Ag1 Al1 S1 Se1 (R3m) | revPBE+D3(BJ) | lowest zone-centre optic mode frequency (negative when imaginary): 26.87 cm⁻¹
As1 K1 Li2 O4 (I-42m) | SevenNet-l3i5 (machine-learned potential) | lowest zone-centre optic mode frequency (negative when imaginary): 146.9 cm⁻¹